rVV10 run on triclinic SnGa₂Si₃O₁₁ (space group P1) finished: E_form = -2.29 eV per atom
rev-vdW-DF2 run on VFe4Pd (space group F-43m) (remark: doubtful) finished: E_form = -0.07 eV per atom
rVV10 run on Ca3VN3 (space group Cmcm) (remark: doubtful: it includes the strain energy of another functional's geometry) finished: E_form = -1.23 eV per atom
DFT (LDA) run on monoclinic In₂ScCu₃O₆ (space group C2/m) finished: E_form = -1.76 eV per atom
AM05 run on hexagonal Pd₅Sr (space group P6/mmm) finished: E_form = -0.34 eV per atom
DFT-PBEsol run on triclinic InNa₃I₅Cl (space group P1) finished: E_form = -1.17 eV per atom
hybrid DFT (HSE06) run on Ru2Si3 (space group I4/mmm) finished: E_form = -0.51 eV per atom
DFT (r2SCAN) run on trigonal ordered HgS₀.₇₅Te₀.₂₅ (space group P3m1) finished: E_form = -0.19 eV per atom
OFR2 run on tetragonal Pt₈B₃C (space group P4/mmm) finished: E_form = 0.15 eV per atom
SG4 run on cubic GaTi₃ (space group Pm-3n) finished: E_form = -0.36 eV per atom
r2SCAN+D3(BJ)-ATM run on rhombohedral Zr₃SeS₂ (space group R32) finished: E_form = -1.83 eV per atom
r2SCAN+D3(BJ) run on trigonal Al₃Ga₃Te₂SeS₃ (space group P31m) finished: E_form = -0.73 eV per atom
WC run on monoclinic Lu₂Si₂Se₇ (space group C2/m) finished: E_form = -0.84 eV per atom
r2SCAN+D3(BJ) run on tetragonal ordered Mg₀.₂₅Cd₀.₂₅Zn₀.₅S (space group I-42m) (remark: doubtful: it includes the strain energy of another functional's geometry) finished: E_form = -1.14 eV per atom
hybrid DFT (HSE06) run on cubic SnZn₂ (space group Fm-3m) finished: E_form = 0.13 eV per atom
hybrid DFT (HSE06) run on tetragonal Ru₂YGeSi (space group I4mm) (remark: doubtful: it includes the strain energy of another functional's geometry) finished: E_form = -0.96 eV per atom
DFT (LDA) run on monoclinic Cu₂GeO₃ (space group Cc) (remark: doubtful: it includes the strain energy of another functional's geometry) finished: E_form = -1.07 eV per atom
DFT (LDA) run on trigonal YCu₂ScO₄ (space group P-3m1) finished: E_form = -2.58 eV per atom
DFT (r2SCAN) run on tetragonal GaMnV (space group I4mm) finished: E_form = -0.11 eV per atom
DFT-PBEsol run on rhombohedral NaP₃ (space group R-3m) finished: E_form = 0.31 eV per atom
GAM run on monoclinic Sr₅BaSO₃Te₂ (space group Cm) finished: E_form = -1.80 eV per atom
RPA@PBEsol run on tetragonal NiAuFe (space group I4mm) (remark: doubtful: it includes the strain energy of another functional's geometry) finished: E_form = 0.02 eV per atom
DFT-PBEsol run on rhombohedral Ge₂SnN₄ (space group R3m) (remark: doubtful: two programs disagree under PBEsol) finished: E_form = 0.02 eV per atom
WC run on trigonal NbHf₂C₃ (space group P-3m1) (remark: doubtful: it includes the strain energy of another functional's geometry) finished: E_form = -0.97 eV per atom